Simulation summary

CsKPtCl3Br3 (R3m), on the lattice of CsRbPtCl3Br3; PET-MAD-S 1.6 (machine-learned potential); bulk elastic modulus 11 GPa
HfNCl (R-3m), +1.5% biaxial strain in the (0001) plane, other dimensions held; r2SCANh; calculated energy gap 3.21 eV; vs experimental value: unstrained HfNCl (β, R-3m): band gap 3.5 eV (indirect, approximate)
In3Ga2As5 (Cm), -3% biaxial strain in the (100) plane; GGA-PBE; V/N 26.1 Å³/atom
Cu2S4SnZn (I-4); rSCAN; calculated energy gap 0.48 eV
AlInN3Sc (P3m1); PET-OMAD-S (machine-learned potential) (remark: without LO-TO splitting); highest phonon wavenumber at q = 0 (without LO–TO splitting) 664 cm-1
CGaMo2 MAX phase, -0.8% uniaxial strain along [1-100]; GGA-PBEsol; DOS within ~0.2 eV of EF 0.547 states/eV per atom; E_strain 0.517 meV atom⁻¹; axial stress under uniaxial loading (tensile positive) -1.690 GPa
MoS4Sn (P-6m2); DFT-LDA (remark: doubtful: the gap is so narrow that the bands may be crossed or inverted); calculated smallest valence-to-conduction band gap at the same k-point 1.167 eV
BiKO6Zr2 (P4/mmm); GGA-PBEsol; density ρ 6.279 g/cm³; mean nearest-neighbour (NN) spacing 2.217 angstrom; lattice parameter a 4.107 angstrom; c-axis length 8.254 angstrom; average Bi-site bond length (12 nearest neighbors) 2.781 angstrom
MoS2Se6W3 (Pm); PBE+D3(BJ); average Mo-site bond length (6 nearest neighbors) 2.522 angstrom
AgNO2 (Imm2), -1.2% uniaxial strain along [100]; HSE06@PBE; calculated energy gap 2.72 eV
MoTe4W (P2_1/m); optB88-vdW; DOS within ~0.4 eV of EF 0.308 states/eV per atom
N2NbTa (C2), -3.6% uniaxial strain along [100]; GGA-PBE; maximum first-shell bond length around nitrogen 2.267 angstrom; avg. transverse strain εT 0.821 %
ClNSb4 (P3m1); optB88-vdW; calculated energy gap 0.00 eV
ottemannite S3Sn2 (Pnma); rVV10 (remark: doubtful); electron effective mass m* 0.54 m0
NNb (I4_1md); SevenNet-0 (machine-learned potential); min. optical phonon freq. at Γ (imag. as negative) 152.1 cm-1
Al2As2InP (Imm2), -2.4% biaxial strain in the (010) plane; GGA-PBE (remark: without LO-TO splitting); highest phonon wavenumber at q = 0 (without LO–TO splitting) 424 cm-1
S3Sb4Te3 (Immm); GGA-PBE; DOS within ~0.2 eV of EF 0.603 states/eV per atom
zinc-blende InP (F-43m); GW (G₀W₀@PBE); calculated energy gap 1.18 eV; vs experimental value: band gap 1.34 eV (zinc blende, 300 K)
2H-CuInO2 (P6_3/mmc), +1.6% biaxial strain in the (11-20) plane, other dimensions held; GGA-PBE; E_strain 6.607 meV atom⁻¹; mean in-plane stress σ∥ (positive = tensile) 4.791 GPa
RuAs (Pnma), -2% uniaxial strain along [001]; r²SCAN; maximum first-shell bond length around arsenic 2.567 angstrom; avg. transverse strain εT 0.907 %
CHfSiW (R3m); revTPSS; calculated energy gap 0.00 eV
WHf3S8 (Imm2); PBE+D3(BJ); DOS within ~0.4 eV of EF 0.331 states/eV per atom
Co4NiSi10 (Immm); GGA-PBE (remark: doubtful: it includes the strain energy of another functional's geometry); E_form -0.45 eV per atom
half-Heusler TiNiGe (F-43m); rSCAN; V/N 14.7 Å³/atom